Calculated properties

the reaction ScBr* → Sc* + Br* on Al/Sc-terminated Al3Sc(111) precovered with 12.1 N per nm² (lateral cell area: 1.16 nm²) was studied in harmonic transition-state theory on optB88-vdW//rev-vdW-DF2 (remark: the same calculation in rev-vdW-DF2 missed its lab check on clean surfaces' barriers; the surface itself rearranges; the layer rearranges into a higher form than its reference, and a lower one may exist; the layer has a lower arrangement that the search missed; the barrier may be too high, as the path starts above the reactants' lowest state; the saddle has no imaginary mode on a rigid slab; may include a further rebuilding of the surface), where its log₁₀ of the forward rate constant kf (s⁻¹) at 200 °C equals 1.3, its log₁₀ of the forward rate constant kf (s⁻¹) at 300 °C equals 3.2 and its log₁₀ of the forward rate constant kf (s⁻¹) at 400 °C equals 4.6. dissociative ionization of gaseous WBr6 into WBr5 + Br⁺ + 2 e⁻ by electron impact was studied in PBE0-D3(BJ)//ωB97X-D3(BJ) (remark: not checked against measurements; includes a large, rough spin-orbit shift), where its minimum energy thermochemically required for the reaction at 0 K equals 13.20 eV. dissociative electron ionisation of an isolated CuS molecule (products: Cu, S⁺, 2 e⁻) was studied in B2GP-PLYP-D3(BJ)//ωB97X-D3(BJ) (remark: not checked against measurements), where its minimum energy thermochemically required for the reaction at 0 K equals 13.08 eV. the aqueous oxidation of the Si-Si bond of SiH3-SiH3 (a cluster model of silicon) by H2O2 with HF (3 further explicit waters, etchant at 1 mol/L, its parts already together, one-step oxidation) was studied in ωB97M-V/SMD//B3LYP-D4 (remark: this method missed its lab check), where its complexation free energy at 25 °C (reactant complex minus separated reactants) equals 27.0 kJ mol⁻¹, its Gibbs energy of the transition state relative to the separated reactants (2 Si-O bonds form, Si-Si breaks, O-O breaks and 4 H transfers, 25 °C) equals 133.3 kJ/mol and its Gibbs free energy of the product complex relative to the separated reactants at 25 °C equals -481.1 kJ mol⁻¹. Within transition-state theory on r2SCAN+rVV10, tetrakis(dimethylamido)hafnium adsorbed on a full inhibitor layer of hexafluoroacetylacetone (enol) (bound by Hhfac → C5HO2F6* + ½ H2; 2.7 per nm²), less one molecule per cell, on clean copper (111) surface (1.48 nm² supercell, gas pressure 10 Pa) (remark: not checked against measurements; the inhibitors move aside, over an unknown barrier; with estimated vibrations) is found to have a base-10 logarithm of the equilibrium fractional coverage of the intact adsorbate at 250 °C, without reactions of -4.8. the Al(CH3)3I* + Cu* -> Al(CH3)2I* + Cu(CH3)* step on the Al-terminated θ-CuAl2(001) slab was studied in optB88-vdW//rev-vdW-DF2 (remark: this method puts whole depositions too far uphill; the surface itself rearranges), where its ΔE of reaction with adsorbates at infinite separation equals -0.28 eV. ZnO (space group P6_3mc) doped with 5.9×10²⁰ cm⁻³ of Ge replacing 1.39% of the Zn atoms (periodically repeated neutral dopants, lattice constants fixed at the undoped r2SCAN values, no SOC) was studied in TASK on r2SCAN geometries (remark: the same calculation in HSE06 missed its lab check), where its Fermi level relative to the valence band maximum equals 3.085 eV, its increase in the optical absorption threshold energy equals 1.161 eV, its electron optical effective mass equals 0.461 m_e and its bare plasma energy equals 1.87 eV. Within rev-vdW-DF2, RhCp adsorbed on Si-terminated MnP-type RhSi(011) (axes b < a < c) is found to have a shortest Rh–Si bond length between adsorbate and surface of 2.33 Å, a nearest-neighbour distance from adsorbate Rh to surface Rh of 2.77 Å, a longest Rh-C bond length in the adsorbate of 2.25 Å and a longest C-C bond length in the adsorbate of 1.44 Å.